Computed values

LaNi2Si (R-3m), averaged over orientations, single crystal with fully diffuse surfaces; RPBE + a Boltzmann size-effect model (remark: not checked against measurements; its bulk resistivity comes from a calculation that missed its lab check); 295 K resistivity of a square nanowire, 5 nm × 5 nm cross-section 57.8 μΩ-cm; 295 K resistivity of a square nanowire, 10 nm × 10 nm cross-section 41.5 μΩ-cm; 295 K resistivity of a square nanowire, 20 nm × 20 nm cross-section 33.5 μΩ-cm; 295 K resistivity of a square nanowire, 50 nm × 50 nm cross-section 28.9 μΩ-cm
epsilon-Au₃In, averaged over orientations, single crystal with fully diffuse surfaces, with the a axis shorter than b; RPBE + a Boltzmann size-effect model (remark: not checked against measurements; its bulk resistivity comes from a calculation that missed its lab check); 295 K resistivity of a square nanowire, 5 nm × 5 nm cross-section 33.1 μΩ-cm; 295 K resistivity of a square nanowire, 10 nm × 10 nm cross-section 23.2 μΩ-cm; 295 K resistivity of a square nanowire, 20 nm × 20 nm cross-section 18.2 μΩ-cm; 295 K resistivity of a square nanowire, 50 nm × 50 nm cross-section 15.4 μΩ-cm
CrB-type NbB (Cmcm), (010) top surface, current along [001], single crystal with fully diffuse surfaces; r2SCAN + a Boltzmann size-effect model (remark: not checked against measurements; its bulk resistivity comes from a calculation that missed its lab check); 295 K resistivity of a square nanowire, 5 nm × 5 nm cross-section 33.6 μΩ-cm; 295 K resistivity of a square nanowire, 10 nm × 10 nm cross-section 21.0 μΩ-cm; 295 K resistivity of a square nanowire, 20 nm × 20 nm cross-section 14.5 μΩ-cm
LiRhAl2 (Fm-3m), (111) top surface, current in that plane and perpendicular to [10-1], single crystal with fully diffuse surfaces; r2SCAN + a Boltzmann size-effect model (remark: not checked against measurements; its bulk resistivity comes from a calculation that missed its lab check); 295 K resistivity of a square nanowire, 5 nm × 5 nm cross-section 24.8 μΩ-cm; 295 K resistivity of a square nanowire, 10 nm × 10 nm cross-section 16.5 μΩ-cm; 295 K resistivity of a square nanowire, 20 nm × 20 nm cross-section 12.4 μΩ-cm
Pt₈Ti (I4/mmm), (101) top surface, current in that plane and perpendicular to [11-1], single crystal with fully diffuse surfaces; r2SCAN + a Boltzmann size-effect model (remark: not checked against measurements; its bulk resistivity comes from a calculation that missed its lab check); 295 K resistivity of a square nanowire, 5 nm × 5 nm cross-section 30.5 μΩ-cm; 295 K resistivity of a square nanowire, 10 nm × 10 nm cross-section 21.6 μΩ-cm; 295 K resistivity of a square nanowire, 20 nm × 20 nm cross-section 17.0 μΩ-cm
YAu2 (I4/mmm), (101) top surface, current along [010], single crystal with fully diffuse surfaces; r2SCAN + a Boltzmann size-effect model (remark: not checked against measurements; its bulk resistivity comes from a calculation that missed its lab check); 295 K resistivity of a square nanowire, 5 nm × 5 nm cross-section 40.8 μΩ-cm; 295 K resistivity of a square nanowire, 10 nm × 10 nm cross-section 26.6 μΩ-cm; 295 K resistivity of a square nanowire, 20 nm × 20 nm cross-section 19.2 μΩ-cm
cubic Laves phase Be₂Cu, averaged over orientations, single crystal with fully diffuse surfaces; r2SCAN + a Boltzmann size-effect model (remark: not checked against measurements; its bulk resistivity comes from a calculation that missed its lab check); 295 K resistivity of a square nanowire, 5 nm × 5 nm cross-section 30.1 μΩ-cm; 295 K resistivity of a square nanowire, 10 nm × 10 nm cross-section 17.6 μΩ-cm; 295 K resistivity of a square nanowire, 20 nm × 20 nm cross-section 11.1 μΩ-cm; 295 K resistivity of a square nanowire, 50 nm × 50 nm cross-section 7.17 μΩ-cm
body-centered cubic molybdenum, averaged over orientations, single crystal with fully diffuse surfaces; PBEsol + a Boltzmann size-effect model (remark: not checked against measurements); 295 K resistivity of a square nanowire, 5 nm × 5 nm cross-section 16.8 μΩ-cm; 295 K resistivity of a square nanowire, 10 nm × 10 nm cross-section 11.0 μΩ-cm; 295 K resistivity of a square nanowire, 20 nm × 20 nm cross-section 8.04 μΩ-cm; 295 K resistivity of a square nanowire, 50 nm × 50 nm cross-section 6.26 μΩ-cm
rock salt yttrium monosulfide, averaged over orientations, single crystal with fully diffuse surfaces; RPBE + a Boltzmann size-effect model (remark: not checked against measurements; its bulk resistivity comes from a calculation that missed its lab check); 295 K resistivity of a square nanowire, 5 nm × 5 nm cross-section 49.6 μΩ-cm; 295 K resistivity of a square nanowire, 10 nm × 10 nm cross-section 39.2 μΩ-cm; 295 K resistivity of a square nanowire, 20 nm × 20 nm cross-section 34.4 μΩ-cm; 295 K resistivity of a square nanowire, 50 nm × 50 nm cross-section 31.8 μΩ-cm
TiRh3 (Pm-3m), (111) top surface, current along [10-1], single crystal with fully diffuse surfaces; r2SCAN + a Boltzmann size-effect model (remark: not checked against measurements; its bulk resistivity comes from a calculation that missed its lab check); 295 K resistivity of a square nanowire, 5 nm × 5 nm cross-section 27.0 μΩ-cm; 295 K resistivity of a square nanowire, 10 nm × 10 nm cross-section 19.4 μΩ-cm; 295 K resistivity of a square nanowire, 20 nm × 20 nm cross-section 15.5 μΩ-cm
niobium monosulfide (P-6m2), (10-10) top surface, current along [-12-10], single crystal with fully diffuse surfaces; r2SCAN + a Boltzmann size-effect model (remark: not checked against measurements; its bulk resistivity comes from a calculation that missed its lab check); 295 K resistivity of a square nanowire, 5 nm × 5 nm cross-section 43.3 μΩ-cm; 295 K resistivity of a square nanowire, 10 nm × 10 nm cross-section 32.8 μΩ-cm; 295 K resistivity of a square nanowire, 20 nm × 20 nm cross-section 27.7 μΩ-cm
rock salt zirconium nitride (Fm-3m), (111) top surface, current in that plane and perpendicular to [10-1], single crystal with fully diffuse surfaces; r2SCAN + a Boltzmann size-effect model (remark: not checked against measurements; its bulk resistivity comes from a calculation that missed its lab check; the phonons aren't converged); 295 K resistivity of a square nanowire, 5 nm × 5 nm cross-section 27.5 μΩ-cm; 295 K resistivity of a square nanowire, 10 nm × 10 nm cross-section 20.5 μΩ-cm; 295 K resistivity of a square nanowire, 20 nm × 20 nm cross-section 17.1 μΩ-cm